Computed values

Task: estimate the r2SCAN with HSE06 band edges result for Ti_i in ordered Hf0.5Zr0.5O2 in P-1, No. 2 (atomically ordered alloy) (remark: a lower state may be missing; less sure for a partly filled d or f shell; a charge may not be stable; the host's gap may be too narrow).
Answer: E(+1/0) - E_VBM 4.58 eV, E_CBM - E(+1/0) 0.79 eV, E(0/-1) - E_VBM 4.70 eV and E_CBM - E(0/-1) 0.68 eV